Calculated properties

## CeB3C3 (space group R3m), -1.5% biaxial strain in the (0001) plane
GGA-PBEsol results
ΔE vs. the undeformed cell: 2.325 meV atom⁻¹
mean in-plane stress σ_∥ (positive = tensile): -2.935 GPa